Relaxed structures from a DFT study of interstitial O near the interface of monoclinic HfO2(001) on amorphous SiO2

They can include metastable forms and reference structures, such as a clean host or a free molecule. Learned potentials proposed many of the starting structures, and made any amorphous part.

A periodic cell (Hf100O357Si78, charge -2), relaxed in HSE06:
535
Lattice="11.5873 11.5557 0 -11.3424 11.5557 0 0 0 26.6217" pbc="T T T"
O -8.05 11.264 0.006
O 0.672 15.622 0.049
O 2.903 8.606 0.138
O -3.496 8.828 0.112
O 7.937 8.792 0.081
O 3.482 11.318 0.103
O -0.836 13.371 0.114
O 2.996 20.172 0.072
O -0.62 1.646 0.178
O 0.538 4.12 0.224
O 1.2 6.737 0.229
O -5.012 15.688 0.229
O 1.291 18.277 0.185
O 6.312 15.709 0.329
O 0.609 9.325 0.504
O 2.935 13.853 0.522
O -1.646 16.875 0.486
O 0.725 20.849 0.543
O -1.84 5.326 0.598
O -5.993 7.027 0.742
Hf -5.865 11.39 0.728
Hf 5.803 11.443 0.681
O -3.957 11.841 0.673
O 7.688 11.836 0.655
Hf 3.69 18.349 0.948
O 5.382 6.977 0.982
Hf -1.441 9.009 0.979
Hf -1.334 20.581 0.967
Hf 3.445 6.732 1.109
Hf 0.919 13.777 1.229
Hf -3.675 4.491 1.284
Hf -3.468 16.064 1.256
Hf 1.142 2.285 1.444
Hf -2.254 12.341 1.415
Hf 9.409 12.392 1.401
Hf -6.41 14.794 1.358
Hf 4.882 14.756 1.403
Hf -9.045 10.111 1.541
Hf 2.454 10.103 1.567
Hf 0.275 17.143 1.581
Hf 0.157 5.605 1.675
Hf -4.619 7.974 1.689
Hf 6.82 8.008 1.681
O 3.715 4.782 1.819
O -10.116 11.826 1.821
O 1.346 11.868 1.782
O -2.976 14.255 1.828
O 8.517 14.254 1.807
O 3.772 16.465 1.767
O -5.562 9.712 1.888
O 5.879 9.77 1.886
O -0.801 7.388 2.043
O -0.704 18.906 1.99
O -1.335 10.694 2.396
O 10.185 10.703 2.392
O 5.638 13.011 2.365
O -5.821 13.124 2.409
O -3.557 17.762 2.439
O -3.715 6.169 2.501
O -8.351 13.992 2.507
O 1.051 15.335 2.538
O -8.156 8.37 2.55
O 3.343 8.403 2.609
O 0.906 3.909 2.711
O -2.838 8.671 2.725
O 8.644 8.706 2.707
O -7.502 11.023 2.661
O -0.493 13.295 2.74
O -0.562 1.771 2.798
O 1.837 6.299 2.755
O 3.871 10.988 2.812
O -4.974 15.628 2.776
O 6.461 15.564 2.845
O 1.825 17.83 2.809
O 3.692 14.414 3.228
O -1.024 16.666 3.197
O -1.159 5.144 3.28
O 1.269 9.727 3.269
O -3.183 12.132 3.305
O 8.362 12.149 3.296
O 1.431 21.3 3.314
O -5.579 7.579 3.49
O 6.041 7.691 3.58
Hf 0.356 11.543 3.649
Hf 2.806 4.377 3.711
Hf -1.957 6.987 3.736
Hf -6.619 9.373 3.717
Hf -11.108 11.556 3.677
Hf 7.319 13.84 3.695
Hf -4.215 13.865 3.713
Hf 2.76 16.174 3.694
Hf -1.849 18.539 3.694
Hf 4.874 9.387 3.764
Hf 4.114 12.623 4.043
Hf -7.439 12.731 4.027
Hf 1.82 7.899 4.133
Hf -2.798 10.31 4.104
Hf 8.691 10.325 4.092
Hf -0.48 14.907 4.148
Hf 1.902 19.483 4.127
Hf -0.566 3.364 4.203
Hf -5.133 5.696 4.193
Hf -5.04 17.29 4.158
O 4.294 5.71 4.354
O 6.679 10.13 4.448
O -9.419 12.376 4.446
O 2.075 12.351 4.416
O -2.593 3.069 4.529
O -4.8 10.021 4.454
O -2.463 14.594 4.505
O -7.137 14.727 4.522
O 4.459 16.938 4.487
O -0.207 7.564 4.573
O -0.114 19.112 4.556
O -0.909 10.561 5.043
O -5.442 12.805 5.026
O 6.011 12.904 5.044
O -3.24 5.953 5.149
O -7.819 8.237 5.144
O 10.562 10.537 5.063
O 1.44 15.19 5.095
O -3.113 17.512 5.104
O 1.357 3.571 5.188
O 3.666 8.305 5.178
O -7.118 10.696 5.288
O -0.176 13.027 5.335
O -4.696 15.354 5.341
O -0.332 1.459 5.374
O 2.047 6.09 5.435
O -2.49 8.395 5.383
O 4.404 10.756 5.368
O 6.745 15.359 5.41
O 2.198 17.618 5.405
O -2.387 19.958 5.363
O 1.385 8.98 5.925
O -3.181 11.285 5.933
O 8.303 11.316 5.938
O 3.732 13.618 5.908
O -0.831 15.955 5.939
O 1.49 20.456 5.942
O -0.943 4.397 5.993
O -5.504 6.606 6.058
O 5.972 6.555 6.078
O -7.758 13.148 6.228
Hf 3.924 6.408 6.336
Hf -0.583 8.625 6.338
Hf -5.217 11.01 6.256
Hf 6.307 10.993 6.303
Hf 1.722 13.308 6.276
Hf -2.863 15.628 6.322
Hf -0.491 20.18 6.334
Hf 1.582 1.705 6.358
Hf -2.965 4.076 6.361
Hf 4.056 17.927 6.367
Hf -6.161 14.343 6.543
Hf -8.366 9.659 6.719
Hf 3.116 9.683 6.748
Hf -1.442 11.983 6.697
Hf 10.036 11.98 6.729
Hf 5.453 14.331 6.72
Hf 0.809 5.07 6.801
Hf -3.762 7.376 6.799
Hf 0.896 16.628 6.776
Hf -3.635 18.917 6.772
O -9.508 11.324 7.003
O 2.145 11.466 7.049
O 4.265 4.546 7.055
O -4.758 9.141 7.097
O 6.71 9.137 7.086
O -2.364 13.804 7.11
O -0.147 6.862 7.248
O 9.097 13.804 7.153
O 4.494 16.103 7.15
O -0.034 18.412 7.233
O -0.58 10.292 7.642
O -5.135 12.641 7.623
O 6.339 12.629 7.67
O 1.776 14.922 7.71
O -2.758 17.237 7.75
O -0.49 21.823 7.671
O 1.655 3.353 7.766
O -2.89 5.674 7.794
O -7.463 7.965 7.759
O 4.004 7.982 7.768
O -6.701 10.545 7.893
O 4.798 10.541 7.943
O 0.229 12.857 7.944
O -4.312 15.227 7.945
O 0.098 1.295 7.989
O -2.106 8.207 8.04
O 7.151 15.198 8.01
O 2.571 17.48 8.037
O -1.993 19.755 8.035
O 2.441 5.947 8.056
O 2.013 9.321 8.513
O 8.946 11.65 8.543
O -2.514 11.66 8.51
O 4.405 14 8.543
O 2.153 20.853 8.531
O -0.303 4.72 8.647
O -6.977 14.089 8.555
O -0.19 16.268 8.608
O -4.803 7.052 8.688
O 6.682 7.062 8.675
Hf -3.475 13.453 8.837
Hf -5.806 8.831 8.909
Hf 5.671 8.82 8.931
Hf -10.385 11.087 8.882
Hf 1.085 11.127 8.868
Hf 8.04 13.443 8.912
Hf 3.326 4.229 8.963
Hf 3.441 15.77 8.967
Hf -1.228 6.523 9.067
Hf -1.116 18.071 9.053
Hf -6.646 12.213 9.205
Hf -2.093 9.858 9.338
Hf 4.829 12.168 9.288
Hf 0.164 2.906 9.393
Hf -4.365 5.225 9.44
Hf 2.491 7.569 9.447
Hf 9.376 9.837 9.361
Hf 0.267 14.455 9.36
Hf -4.241 16.768 9.382
Hf 2.609 19.106 9.448
O -8.651 11.892 9.589
O -4.076 9.547 9.714
O 7.39 9.551 9.735
O 2.83 11.823 9.671
O -1.723 14.009 9.843
O -6.248 16.521 9.821
O -1.828 2.455 9.89
O 0.528 7.126 9.929
O 5.215 16.46 9.865
O 0.643 18.659 9.922
O -0.216 10.144 10.197
O -4.766 12.404 10.218
O -0.093 21.676 10.223
O 2.027 3.202 10.327
O 6.709 12.412 10.265
O 2.133 14.742 10.304
O -2.508 5.396 10.423
O -7.046 7.743 10.389
O 4.424 7.763 10.388
O -2.391 16.931 10.366
O -6.342 10.239 10.479
O 5.141 10.245 10.518
O 0.583 12.556 10.543
O -4.032 14.861 10.487
O 7.457 14.862 10.546
O 0.462 0.992 10.571
O 2.832 5.619 10.641
O 2.951 17.156 10.636
O -1.773 7.92 10.743
O -1.659 19.463 10.742
O -7.029 13.173 11.039
O 2.106 8.853 11.113
O -2.504 10.953 11.13
O 4.438 13.193 11.074
O 2.223 20.377 11.114
O 8.971 10.956 11.155
O -0.102 15.435 11.241
O -0.211 3.879 11.276
O -4.757 6.131 11.525
Hf -9.013 12.785 11.498
Hf 2.439 12.776 11.518
Hf -2.145 15.192 11.539
O -4.623 17.692 11.527
Hf -2.248 3.641 11.597
Hf 4.72 5.949 11.604
Hf -4.417 10.464 11.569
Hf 7.062 10.467 11.606
Hf 4.827 17.49 11.62
Hf 0.114 8.261 11.709
Hf -5.222 13.757 11.747
Hf 0.228 19.804 11.709
Hf -0.719 11.539 11.815
Hf 6.25 13.768 11.798
Hf -7.614 9.463 11.869
Hf 3.847 9.483 11.892
Hf 10.76 11.531 11.85
Hf 1.562 4.604 12.031
Hf 1.664 16.149 12.018
O -8.477 11.132 12.286
Hf -3.053 7.045 12.37
O -3.955 8.767 12.363
O 7.523 8.772 12.394
O 3.022 11.16 12.355
O -6.339 15.423 12.441
Hf -2.942 18.595 12.389
O 5.13 15.422 12.498
O 1.465 6.887 12.576
O 1.571 18.419 12.572
O -0.452 9.851 12.71
O -0.325 21.386 12.726
O -1.717 13.205 12.774
O 9.754 13.204 12.815
O 2.655 14.453 12.844
O 2.544 2.897 12.852
O -4.156 12.231 12.851
O 7.317 12.237 12.888
O -7.473 7.714 12.996
O 4.01 7.725 12.993
O -3.74 14.63 12.998
O -2.109 4.945 13.109
O -6.032 10.519 13.063
O 5.449 10.515 13.091
O 7.734 14.635 13.053
O -2.009 16.503 13.054
O -0.981 7.079 13.182
O -10.664 12.211 13.185
O 0.796 12.211 13.151
O -0.867 18.623 13.196
O 3.298 5.4 13.264
O 3.402 16.946 13.269
Si -7.334 14.687 13.516
Si 4.108 14.674 13.54
Si 2.726 6.89 13.579
O -6.56 13.175 13.574
O 4.891 13.166 13.609
Si -3.109 13.266 13.605
O 0.582 16.323 13.644
Si 2.829 18.437 13.582
O 0.486 4.796 13.664
Si 8.364 13.265 13.651
Si -0.869 5.592 13.943
Si -0.775 17.118 13.918
Si -6.319 11.629 14.204
Si 5.14 11.617 14.232
O 1.601 9.82 14.261
O 1.715 21.378 14.284
O -3.398 6.936 14.36
O -3.289 18.468 14.377
Si -10.658 11.275 14.485
Si 0.807 11.271 14.453
O -7.568 11.111 15.044
O -7.388 15.115 15.028
O 2.322 7.407 15.062
O -0.69 10.997 15.066
O 10.767 11.003 15.078
O 3.911 11.062 15.082
O 4 15.077 15.057
O 2.415 18.955 15.062
O -3.157 13.246 15.229
O 8.305 13.239 15.277
O -5.217 11.808 15.362
O 6.243 11.806 15.388
O -1.035 5.395 15.55
Si 1.614 8.79 15.522
O -0.978 16.871 15.513
Si 1.746 20.351 15.546
O -2.51 9.09 15.601
O 8.975 9.071 15.569
O 1.612 11.955 15.709
Si -3.255 7.642 15.778
O -9.861 11.939 15.755
Si -3.109 19.185 15.787
O 0.067 8.613 15.926
Si -1.105 9.743 16.012
O 0.212 20.211 16.015
Si -0.994 21.311 16.03
Si -4.448 12.936 16.204
Si 6.995 12.941 16.234
Si -8.564 11.126 16.296
Si 2.875 11.124 16.298
O -4.716 7.841 16.421
O 6.103 14.293 16.442
O 6.791 7.823 16.47
O -5.338 14.282 16.452
Si -6.723 15.139 16.482
Si 4.71 15.134 16.489
O -8.961 9.585 16.667
O 2.435 9.595 16.676
O 4.793 5.148 16.823
O 4.881 16.706 16.792
O -2.475 6.848 16.989
Si -1.089 17.338 17.049
O -2.289 18.411 16.984
Si -1.223 5.839 17.087
O -1.173 10.279 17.517
O 10.187 10.315 17.519
O -7.833 14.512 17.462
O 3.634 14.516 17.511
O 0.305 18.014 17.515
O 0.105 6.597 17.618
O -7.925 11.87 17.565
O 3.498 11.872 17.574
O -4.09 12.305 17.647
O -6.897 7.694 17.685
O 4.569 7.706 17.657
O 7.305 12.331 17.698
Si -5.388 8.306 17.794
Si 6.081 8.299 17.819
Si 4.175 6.154 17.937
O -5.151 9.892 17.872
O 6.328 9.883 17.895
Si 4.327 17.689 17.958
O 2.588 6.01 18.073
O -1.436 4.658 18.223
O -1.343 16.183 18.201
O 2.755 17.52 18.186
Si -8.261 13.248 18.353
Si 3.178 13.245 18.375
O 1.511 1.709 18.69
Si -4.405 11.077 18.682
Si 7.018 11.087 18.723
O 1.606 13.275 18.708
Si 1.192 6.374 18.779
Si 1.303 17.876 18.768
Si -1.379 10.555 19.076
Si 10.042 10.595 19.084
O -4.806 7.695 19.191
O 6.604 7.682 19.238
O 4.884 5.688 19.308
O -2.979 10.66 19.344
O 5.131 17.199 19.267
O 8.45 10.723 19.399
O 10.861 11.936 19.429
O -0.595 11.906 19.454
O 1.37 19.243 19.597
Si -0.739 4.368 19.693
O 0.669 5.168 19.718
O 1.353 7.706 19.66
O -7.337 13.315 19.658
O 4.078 13.287 19.696
Si -0.668 15.902 19.679
O 0.739 16.703 19.724
Si 0.398 1.454 19.843
O -5.465 11.437 19.834
O -0.701 9.366 19.948
O 5.922 11.39 19.867
Si 0.498 13.012 19.862
O -0.634 20.945 19.935
O -0.425 2.825 20.004
O -0.355 14.362 20.008
Si -5.306 6.434 20.068
Si 6.078 6.419 20.102
O -4.057 5.471 20.341
O -4.038 16.966 20.322
O -9.668 10.087 20.379
Si 0.745 8.906 20.526
O 1.83 10.119 20.476
Si 0.813 20.452 20.482
Si -6.505 12.354 20.648
Si 4.933 12.355 20.69
O -1.654 4.86 20.934
O -1.61 16.39 20.899
O -10.138 12.51 21.173
O 1.303 12.55 21.21
O -7.644 11.494 21.44
O -5.994 6.831 21.488
O 5.434 6.797 21.547
Si -9.241 11.18 21.512
O -5.533 13.27 21.533
O 5.962 13.291 21.491
Si -3.067 16.548 21.544
Si -3.116 5.019 21.573
Si 2.198 11.238 21.605
O 3.799 11.562 21.57
O -6.167 15.73 22.043
O 5.373 15.763 21.997
O 0.656 20.016 22.035
O 0.571 8.472 22.077
O 7.889 15.15 22.147
O -3.635 15.142 22.172
Si -5.132 14.54 22.424
Si 6.388 14.559 22.374
Si 5.015 5.675 22.643
Si 5.175 17.265 22.58
O -3.071 17.752 22.648
O -3.148 6.192 22.711
O -9.65 10.511 22.934
O 1.715 10.611 23.037
O 3.681 17.38 23.115
O 3.551 5.852 23.231
Si 0.761 9.325 23.439
Si 0.878 20.896 23.383
O -5.442 5.851 23.86
O -5.302 13.99 23.941
O 6.202 14.005 23.89
O -5.306 17.33 23.89
O -0.542 21.473 23.858
Si -4.047 6.617 24.015
O -0.682 9.79 23.972
Si -3.939 18.151 23.977
O 7.069 8.146 24.239
O -4.339 8.178 24.27
O -1.179 12.234 24.336
O 8.294 10.349 24.445
O 10.122 12.332 24.417
O -7.718 12.761 24.427
O -0.111 14.526 24.426
O 1.866 16.164 24.351
O 1.675 4.791 24.486
O -3.184 10.415 24.503
O 0.024 2.85 24.559
O 1.377 8.416 24.618
O 3.679 12.978 24.605
Si 3.359 16.704 24.563
O 1.417 19.977 24.595
Si 3.216 5.144 24.666
O -0.569 17.062 24.732
O -0.805 5.319 24.843
Si -1.654 10.755 24.812
Si 9.796 10.786 24.77
Si -6.61 13.878 24.882
Si 4.959 13.973 24.903
O -7.279 15.333 24.883
O 4.31 15.437 24.914
O -10.25 11.997 25.139
Si 0.481 15.892 25.064
Si -0.224 1.42 25.227
Si 0.373 4.276 25.22
Si -0.233 13.154 25.223
O -3.304 6.035 25.328
Si -4.184 9.421 25.323
Si 7.285 9.39 25.275
O -3.126 17.606 25.261
Si -8.74 12.377 25.65
O 5.993 10.226 25.709
O 1.277 12.637 25.686
O 3.569 17.739 25.72
Si -1.594 17.794 25.739
Si -1.76 6.17 25.817
O -5.514 10.198 25.758
O 3.541 6.084 25.88
O -1.278 7.676 26.017
Si 2.916 12.642 26.002
O -1.152 19.301 25.974
Si 1.406 8.212 26.219
Si 1.488 19.768 26.192
O 9.976 10.706 26.382
O -1.509 10.759 26.426
O -6.244 13.384 26.404
O 5.378 13.388 26.371
O -8.998 13.728 26.495
